Simulation summary

[r2SCAN molecular dynamics] amorphous SiO2 with 4.1 Si-CH3 per nm², recoil ejection of Si(CH3)2 from the surface, kick along the outward normal to the group Si(CH3)2 as a whole, which has 2 Si-O bonds to the surface and whose Si lies 2.64 Å below the highest atom, 1.45 nm² cell at 0 K, one trajectory after a recoil of 15.83 eV, the departing fragment being the kicked atoms with any ligands that hung on them, less any that have broken away (remark: a learned potential made the glass): greatest force pulling the departing fragment back = 5.97 eV/Å, rise of the departing fragment at the greatest force = 0.99 Å
[r2SCAN molecular dynamics] initially adsorbate-free Al(111) slab with Cl added at an areal density of 3.6 nm⁻², recoil ejection of AlCl from the surface, kick along the outward normal to the group fragment of 1 Al and 1 Cl as a whole, which has 2 Al-Al and 2 Al-Cl bonds to the surface and whose Al lies 1.65 Å below the highest atom, 0.83 nm² cell at 0 K, one trajectory after a recoil of 2.249 eV, the departing fragment being the kicked atoms with any ligands that hung on them, less any that have broken away: greatest force pulling the departing fragment back = 2.12 eV/Å, rise of the departing fragment at the greatest force = 1.07 Å
[r2SCAN molecular dynamics] initially bare MgO(100), then modified (O replaced by 2 Cl: 5.7 per nm²), recoil ejection of MgCl from the surface, kick along the outward normal to the group MgCl as a whole with ligands that it shared with its neighbours, which has 5 Mg-Cl and 1 Cl-Mg bonds to the surface and whose Mg lies 1.42 Å below the highest atom, 1.41 nm² cell at 0 K, one trajectory after a recoil of 7.92 eV, the departing fragment being the kicked atoms with any ligands that hung on them, less any that have broken away: greatest force pulling the departing fragment back = 2.36 eV/Å, rise of the departing fragment at the greatest force = 3.66 Å
[r2SCAN molecular dynamics] 2D MoS2 (one layer) with added O at 8.6 nm⁻², recoil ejection of SO from the surface, 3.075 eV recoil of SO as a whole along the outward surface normal, 2 S-O bonds to the surface, S 3.25 Å below the highest atom, 1.40 nm² cell, 0 K, single trajectory, departing fragment = kicked atoms plus any ligands still attached, minus any atoms that broke away (remark: may be off, as the trajectory didn't conserve energy well): greatest force pulling the departing fragment back = 1.63 eV/Å, rise of the departing fragment at the greatest force = 0.61 Å
[r2SCAN molecular dynamics] reconstructed bare m-HfO2 (001), with O swapped for 2 Cl at 2.8 nm⁻², recoil ejection of HfCl from the surface, centre-of-mass kick of 12.06 eV on HfCl along the outward normal, anchored by 3 Hf-O and 1 Hf-Cl bonds, Hf 2.27 Å under the highest atom, 1.06 nm² cell, 0 K, one trajectory, fragment defined as the kicked atoms plus attached ligands, excluding any that came off (remark: may be off, as the trajectory didn't conserve energy well): greatest force pulling the departing fragment back = 7.19 eV/Å, rise of the departing fragment at the greatest force = 1.02 Å
[r2SCAN molecular dynamics] initially clean a-InGaZnO4 carrying 7.7 HF per square nanometre, recoil ejection of InF from the surface, centre-of-mass kick of 8.361 eV on InF along the outward normal, anchored by 3 In-O and 2 In-F bonds, In 1.80 Å under the highest atom, 1.16 nm² cell, 0 K, one trajectory, fragment defined as the kicked atoms plus attached ligands, excluding any that came off (remark: may be off, as the trajectory didn't conserve energy well; a learned potential made the glass): greatest force pulling the departing fragment back = 5.06 eV/Å, rise of the departing fragment at the greatest force = 1.27 Å